Computed values

single Si adatom on the Mo(100) surface | transition-state theory on RPBE with PBEsol's prefactor (remark: the same calculation in r2SCAN+rVV10 missed its lab check on barriers) | jump rate per path in the next-easiest direction after the easiest at 25 °C: 1.8e-19 s⁻¹ | jump rate per path in the next-easiest direction after the easiest at 100 °C: 4.3e-13 s⁻¹ | jump rate per path in the next-easiest direction after the easiest at 250 °C: 7.8e-06 s⁻¹ | jump rate per path in the next-easiest direction after the easiest at 400 °C: 0.083 s⁻¹
Bi/InAs(110) (single adatom, bare surface) | transition-state theory on PBEsol with r²SCAN+rVV10's prefactor (remark: the same calculation in r2SCAN+rVV10 missed its lab check on barriers) | jump rate per path in the next-easiest direction after the easiest at 25 °C: 7.9e-05 s⁻¹ | jump rate per path in the next-easiest direction after the easiest at 100 °C: 0.16 s⁻¹ | jump rate per path in the next-easiest direction after the easiest at 250 °C: 930 s⁻¹ | jump rate per path in the next-easiest direction after the easiest at 400 °C: 110000 s⁻¹